First-principles data

| crystal | case | functional | remark | result |
|---|---|---|---|---|
| Ni substituting for Cu at the (211) twin boundary in θ-CuAl2 | 1.36 solute atoms per nm² | r²SCAN | may include another fault beside the boundary | minimum Ni-Al distance 2.40 Å; minimum Ni-Cu distance 2.44 Å; q$_{Bader}$(Ni solute) -3.18 e; normal expansion relative to the clean grain boundary -0.03 Å |
| Ni at the Σ3 (112)[1-10] symmetric tilt grain boundary in fcc Al | interstitial, 1.28 solute atoms per nm² | r²SCAN | the solute changed the boundary's structure | minimum Ni-Al distance 2.35 Å; normal expansion relative to the clean grain boundary 0.01 Å |